{"formula": "PdTeS", "sg": "P3m1, #156", "xc": "r2SCAN+rVV10", "volume [Å^3/atom]": 20}
{"formula": "CuVO4", "sg": "Imma", "xc": "r2SCAN", "volume [Å^3/atom]": 11}
{"formula": "V(NH3)O2F", "sg": "Pc, #7", "xc": "r2SCAN+D4", "volume [Å^3/atom]": 9}
{"formula": "Li12Al13O26 (lithium aluminum oxide)", "sg": "P-1, #2", "xc": "r2SCAN", "volume [Å^3/atom]": 8}